DFT results

| Crystal | Space group | System | Functional | Remark | Specific surface energy [J/m²] |
|---|---|---|---|---|---|
| intermetallic Sc2ZnAl3(10-10) slab | P6_3/mmc | 9.2 Å thin film | HSE | doubtful: it includes the strain energy of another functional's geometry | 1.4 |
| orthorhombic inverse perovskite Sr3SiO(100) slab | - | 10.6 Å thin film | r²SCAN | - | 0.6 |
| indium aluminum telluride (InAlTe3) | P2_1/c | (100) face, 12.4 Å thin film | r²SCAN | - | 0.1 |
| Ba4AsBr5(100) slab | Immm | 9.7 Å thin film | MACE-MPA-0+D3(BJ) (machine-learned potential) | - | 0.5 |